Crystal, Space group, Functional, Remark, Formation energy from the elements [eV atom⁻¹], experimental value
intermetallic Ca2MgPdCu, No. 44, GGA-PBEsol, -, -0.36, -
Si6C5Ge, No. 25, PET-OMAD-S (machine-learned potential), -, -0.05, -
Mg14CdSb (magnesium cadmium antimonide), No. 187, GGA-PBE, -, -0.05, -
Ga3AlSb4 (gallium aluminum antimonide), No. 115, GGA-PBEsol, -, -0.12, -
HfCo3Si4, Pm, GGA-PBEsol, doubtful: it includes the strain energy of another functional's geometry, -0.56, -
TiSiC2, No. 156, LDA, doubtful: it includes the strain energy of another functional's geometry, -0.11, -
ZrTaNb2N4, P-6m2, PET-MAD-S 1.6 (machine-learned potential), -, -1.48, -
PtS2 (platinum sulfide), No. 194, rVV10, -, 0.07, "PtS2 (P-3m1): formation enthalpy -108.8 kJ/mol, or -0.3759 eV/atom"